Computed values

Calculations on Ti$_{2}$CrIr [P4/mmm, #123] with r²SCAN yield an iridium electric field gradient (V$_{zz}$) of 20.0 ×10²¹ V/m², a η$_{Q}$(Ir) of 0.00, a magnitude of C$_{Q}$(Ir) of 396 MHz and a highest zero-field quadrupole resonance frequency of the Ir nuclei of 198 MHz.
With r²SCAN, we obtain for Pd$_{4}$CuAu [P4/mmm, #123] a gold electric field gradient (V$_{zz}$) of 1.25 ×10²¹ V/m² and a η$_{Q}$(Au) of 0.00.
Calculations on Hf$_{7}$AuC$_{5}$ [Cmcm, #63] with r²SCAN yield a gold electric field gradient (V$_{zz}$) of 33.4 ×10²¹ V/m², a η$_{Q}$(Au) of 0.64, a magnitude of C$_{Q}$(Au) of 442 MHz and a highest zero-field quadrupole resonance frequency of the Au nuclei of 236 MHz.
With r²SCAN, we obtain for Ti2CrAu [P4/mmm] a gold electric field gradient (V$_{zz}$) of -23.2 ×10²¹ V/m², a η$_{Q}$(Au) of 0.00, a magnitude of C$_{Q}$(Au) of 307 MHz and a highest zero-field quadrupole resonance frequency of the Au nuclei of 153 MHz.
With r²SCAN, we obtain for AuAsO3 [C2/m] a gold electric field gradient (V$_{zz}$) of -16.3 ×10²¹ V/m², a η$_{Q}$(Au) of 0.00, a magnitude of C$_{Q}$(Au) of 216 MHz and a highest zero-field quadrupole resonance frequency of the Au nuclei of 108 MHz.
With r²SCAN, we obtain for AgHg$_{2}$PdF$_{8}$ [P2/m, #10] a mercury electric field gradient (V$_{zz}$) of 17.9 ×10²¹ V/m², a η$_{Q}$(Hg) of 0.73, a magnitude of C$_{Q}$(Hg) of 168 MHz and a highest zero-field quadrupole resonance frequency of the Hg nuclei of 91.0 MHz.
Calculations on Sc4PtC2 [Cmcm] with r²SCAN yield a platinum electric field gradient (V$_{zz}$) of 9.06 ×10²¹ V/m² and a η$_{Q}$(Pt) of 0.62.
With r²SCAN, we obtain for Ti$_{3}$IrGa$_{2}$ [P4/mmm, #123] an iridium electric field gradient (V$_{zz}$) of -23.0 ×10²¹ V/m², a η$_{Q}$(Ir) of 0.00, a magnitude of C$_{Q}$(Ir) of 454 MHz and a highest zero-field quadrupole resonance frequency of the Ir nuclei of 227 MHz.
Calculations on Mg$_{3}$Pt$_{2}$Ga$_{3}$ [Cmcm, #63] with r²SCAN yield a platinum electric field gradient (V$_{zz}$) of -14.2 ×10²¹ V/m² and a η$_{Q}$(Pt) of 0.37.
With r²SCAN, we obtain for Y$_{3}$Sc$_{3}$IrSi$_{2}$ [P$\bar{6}$2m, #189] an iridium electric field gradient (V$_{zz}$) of 4.61 ×10²¹ V/m², a η$_{Q}$(Ir) of 0.00, a magnitude of C$_{Q}$(Ir) of 90.9 MHz and a highest zero-field quadrupole resonance frequency of the Ir nuclei of 45.5 MHz.
Calculations on NiAuSb$_{4}$ [P2$_{1}$/c, #14] with r²SCAN yield a gold electric field gradient (V$_{zz}$) of 3.34 ×10²¹ V/m², a η$_{Q}$(Au) of 0.67, a magnitude of C$_{Q}$(Au) of 44.1 MHz and a highest zero-field quadrupole resonance frequency of the Au nuclei of 23.6 MHz.
With r²SCAN, we obtain for ScRuPtZn [Pmmm, #47] a platinum electric field gradient (V$_{zz}$) of 21.0 ×10²¹ V/m² and a η$_{Q}$(Pt) of 0.67.
Calculations on KIrZnH$_{6}$ [P312, #149] with r²SCAN yield an iridium electric field gradient (V$_{zz}$) of 3.62 ×10²¹ V/m² and a η$_{Q}$(Ir) of 0.00.
With r²SCAN, we obtain for FeNiPt [Cc, #9] a platinum electric field gradient (V$_{zz}$) of 6.11 ×10²¹ V/m² and a η$_{Q}$(Pt) of 0.18.
With r²SCAN, we obtain for mercurous tungstate (Hg$_{2}$WO$_{4}$) [C2/c, #15] a mercury electric field gradient (V$_{zz}$) of -43.9 ×10²¹ V/m², a η$_{Q}$(Hg) of 0.17, a magnitude of C$_{Q}$(Hg) of 411 MHz, a highest zero-field quadrupole resonance frequency of the Hg nuclei of 206 MHz and a η$_{Q}$(W) of 0.88.
With r²SCAN, we obtain for MgRhAuZn [Pmmm, #47] a gold electric field gradient (V$_{zz}$) of 30.4 ×10²¹ V/m², a η$_{Q}$(Au) of 0.10, a magnitude of C$_{Q}$(Au) of 402 MHz and a highest zero-field quadrupole resonance frequency of the Au nuclei of 201 MHz.
Calculations on Hf2Ni2Ir4B [I4/mmm] with r²SCAN yield a hafnium electric field gradient (V$_{zz}$) of -9.69 ×10²¹ V/m², a magnitude of C$_{Q}$(Hf) of 790 MHz and a highest zero-field quadrupole resonance frequency of the Hf nuclei of 169 MHz.
Calculations on ZrPd$_{9}$Au$_{2}$ [P4/mmm, #123] with r²SCAN yield a gold electric field gradient (V$_{zz}$) of 1.49 ×10²¹ V/m² and a η$_{Q}$(Au) of 0.00.
Calculations on Y$_{8}$CN$_{3}$ [R$\bar{3}$m, #166] with r2SCAN+rVV10 yield a carbon electric field gradient (V$_{zz}$) of 0.67 ×10²¹ V/m², a η$_{Q}$(C) of 0.00, a nitrogen electric field gradient (V$_{zz}$) of -0.57 ×10²¹ V/m², a η$_{Q}$(N) of 0.96, a magnitude of C$_{Q}$(N) of 0.283 MHz and a highest zero-field quadrupole resonance frequency of the N nuclei of 0.280 MHz.
With r2SCAN+rVV10, we obtain for SrYAuTe$_{3}$ [P2$_{1}$/m, #11] a gold electric field gradient (V$_{zz}$) of 7.23 ×10²¹ V/m², a η$_{Q}$(Au) of 0.62, a magnitude of C$_{Q}$(Au) of 95.6 MHz and a highest zero-field quadrupole resonance frequency of the Au nuclei of 50.8 MHz.
With r²SCAN, we obtain for Mn$_{2}$PdAu$_{2}$ [C2/m, #12] a gold electric field gradient (V$_{zz}$) of -10.2 ×10²¹ V/m², a η$_{Q}$(Au) of 0.07, a magnitude of C$_{Q}$(Au) of 135 MHz and a highest zero-field quadrupole resonance frequency of the Au nuclei of 67.4 MHz.
Calculations on TiNb$_{2}$Au [P4mm, #99] with r²SCAN yield a gold electric field gradient (V$_{zz}$) of -21.8 ×10²¹ V/m² and a η$_{Q}$(Au) of 0.00.
Calculations on Ca$_{3}$MgNi [C2/m, #12] with r²SCAN yield a magnesium electric field gradient (V$_{zz}$) of 0.66 ×10²¹ V/m², a η$_{Q}$(Mg) of 0.77, a magnitude of C$_{Q}$(Mg) of 3.18 MHz, a highest zero-field quadrupole resonance frequency of the Mg nuclei of 0.874 MHz, a nickel electric field gradient (V$_{zz}$) of -0.61 ×10²¹ V/m² and a η$_{Q}$(Ni) of 0.55.
Calculations on YbOsB$_{2}$ [Pnma, #62] with r²SCAN yield an osmium electric field gradient (V$_{zz}$) of 20.9 ×10²¹ V/m², a η$_{Q}$(Os) of 0.59, a magnitude of C$_{Q}$(Os) of 434 MHz, a highest zero-field quadrupole resonance frequency of the Os nuclei of 229 MHz and a boron electric field gradient (V$_{zz}$) of -0.43 ×10²¹ V/m².